Simulation summary

r²SCAN+rVV10 run on NbTaSe2Te2 in P-6m2, Bi_Se, 1 out of 8 (remark: doubtful: it includes the strain energy of another functional's geometry) finished: substitution energy = 2.3 eV
r2SCAN run on NaCl-type ThN, Cl_N, 1 out of 16 (remark: doubtful) finished: substitution energy = 1.5 eV